Simulation summary

We ran r²SCAN on a substitutional strontium impurity at the indium site in ordered In0.25Al0.75As (P-43m, No. 215) (ordered alloy) and found that its shortest Sr–As separation, defect charge 0 is 2.87 Å, its Sr displacement from the ideal lattice site, charge state 0 is 0.39 Å, its shortest Sr–As separation, defect charge -1 is 2.86 Å and its Sr displacement from the ideal lattice site, charge state -1 is 0.05 Å. When a substitutional strontium impurity at the aluminum site in ordered AlSb0.125As0.875 (F-43m, No. 216) (ordered alloy, 16e Wyckoff site, 4-fold As coordination, average bond length 2.48 Å) is calculated with r²SCAN, the shortest Sr–As separation, defect charge 0 is 2.88 Å and the Sr displacement from the ideal lattice site, charge state 0 is 0.49 Å.